bare Cu(111), reaction SiH2Cl2 → SiH2Cl* + Cl* (dissociative adsorption), 0.88 nm² cell by rev-vdW-DF2//r2SCAN+rVV10 (remark: r2SCAN+rVV10 missed its lab check on barriers) → activation energy with respect to the adsorbed reactant 0.45 eV, saddle-point energy relative to the separated reactants 0.08 eV, reverse barrier 0.77 eV, Ea,overall (largest energy increase from any state to a later one) 0.45 eV
C in Fd-3m, Al on C's site next to O on C's site, charge -1 by r2SCAN (remark: such values missed their lab check) → initial-state ΔEB(C 1s) w.r.t. perfect crystal (avg. of 2 atoms at r = 3.0 Å from defect center, lower-valued of 2 site types at this r) -1.10 eV, initial-state ΔEB(C 1s) w.r.t. perfect crystal (avg. of 3 atoms at r = 3.0 Å from defect center, higher-valued of 2 site types at this r) -0.41 eV, initial-state ΔBE(C 1s) vs. defect-free crystal (single atom at r = 3.4 Å from defect center) -0.29 eV